DFT results

Compound  Symmetry  Case  Functional  Result
Fe3Co4Ga  P4/mmm  -  r²SCAN  bulk modulus 205 GPa
Sr6Ni  Cmcm  -  r²SCAN  largest atom-resolved magnetic moment 0.34 μB; μ_0M_s 0.00 T; modulus of the electron spin polarization P(EF) 0.00 %; ferromagnetic stabilization energy relative to the lowest competing magnetic order -43 meV per magnetic atom
orthorhombic perovskite LaYO3  -  -  r²SCAN  volume per atom 15.3 Å³/atom
CaCu3Rh4O12  Im-3  (110) surface  r²SCAN  specific surface energy 1.49 J/m²